Computed values

formula; symmetry; theory; result
C₁₄H₁₆N₂O₆S₂; P2₁/c; r2SCAN+rVV10; electron effective mass along b 3.9 m_e
Bi₂GaK₃; Ibam; r2SCAN+rVV10; "electron effective mass m_e* along the c direction 0.088 m_e; electron effective mass along the a axis 0.094 m_e; electron effective mass along b 0.11 m_e"
ordered SrHf₀.₂₅Ti₀.₇₅O₃; Cmmm; DFT-r2SCAN; "electron effective mass along the a axis 0.47 m_e; electron effective mass m_e* along the c direction 0.49 m_e"
C₄H₆N₂O; Fdd2; r2SCAN+rVV10; "electron effective mass m_e* along the c direction 3.6 m_e; electron effective mass along b 7.4 m_e; electron effective mass along the a axis 17 m_e"
CsCuBeS2; Cmme; DFT-r2SCAN; "electron effective mass m_e* along the c direction 0.56 m_e; electron effective mass along b 0.56 m_e; electron effective mass along the a axis 0.57 m_e"
C₁₇H₁₉MnO₂; P1̄; r2SCAN+rVV10; "effective mass of electrons at an angle of 20° to the crystallographic b axis 7.8 m_e; electron effective mass at 15° from [011] 31 m_e"
NaTaBr6; R-3; r2SCAN+rVV10; "m_e* (∥ ab) 1.7 m_e; electron effective mass m_e* along the c direction 4.9 m_e"
lithium potassium sulfate (KLiSO₄); Pna2₁; DFT-r2SCAN; "electron effective mass m_e* along the c direction 0.60 m_e; electron effective mass along b 0.61 m_e; electron effective mass along the a axis 0.64 m_e"